Computed values

ZnSnP₂(101) on top of RuAs₂(001) | r²SCAN+rVV10 with HSE06 band edges | valence offset (film less substrate): -0.13 eV | conduction offset (film less substrate): 0.59 eV
Ia-3 Sc2O3(100) on Pmc21 AlGaN2(010) [wurtzite (10-10)] | r²SCAN+rVV10 with HSE06 band edges | valence offset (film less substrate): -1.16 eV | conduction offset (film less substrate): 0.13 eV
CuInTe₂(001) on top of AlSb(100), lattice match 2 | r²SCAN+rVV10 with dielectric-dependent hybrid r²SCAN band edges (remark: not checked against measurements) | valence offset (film less substrate): 0.50 eV | conduction offset (film less substrate): -0.40 eV
ZnGeP₂(100) on top of SrBi₂Ta₂O₉(100) | r²SCAN+rVV10 with HSE06 band edges | valence offset (film less substrate): 2.82 eV | conduction offset (film less substrate): 0.95 eV
SrTiO₃(100) on top of GaAs(100), lattice match 2 | r²SCAN+rVV10 with dielectric-dependent hybrid r²SCAN band edges (remark: this method missed its lab check) | valence offset (film less substrate): -2.84 eV | conduction offset (film less substrate): -0.47 eV; vs experiment: the interface of GaAs with SrTiO3: valence band offset = 2.5 eV (GaAs's edge is the higher, film, (001) face, 298 K, epitaxial SrTiO3 on p-GaAs(001) with Ti prelayer, XPS), conduction band offset = 0.6 eV (GaAs's edge is the higher, film, (001) face, 298 K, type-II; from measured valence offset and band gaps; p-GaAs, XPS)
GaSb(110) on top of hexagonal Si₃N₄(112̄0) | r²SCAN+rVV10 with HSE06 band edges | valence offset (film less substrate): 3.10 eV | conduction offset (film less substrate): -2.07 eV
GaP(110) on top of Y₂O₃(110) | r²SCAN+rVV10 with HSE06 band edges | valence offset (film less substrate): 3.05 eV | conduction offset (film less substrate): -0.42 eV
cubic CuI(110) on top of Ar(110) | r²SCAN+rVV10 with HSE06 band edges | valence offset (film less substrate): 5.52 eV | conduction offset (film less substrate): -2.34 eV